DFT results

With HSE06 on r2SCAN geometries, we obtain for an O atom (bonded to 1 Ga and 2 Zn; 3.02 Å from the defect) at interstitial H (charge +1; as a hydroxyl; nearest metals Zn at 2.4 Å, Zn at 2.5 Å, Ga at 2.6 Å, In at 2.8 Å and Zn at 2.8 Å) in amorphous InGaZnO4 generated with a cooling rate of 270 K/ps (remark: such values missed their lab check; a learned potential made the glass; includes a lasting rearrangement of the glass) a ¹⁷O quadrupole coupling constant (C_Q) of 5.73 MHz.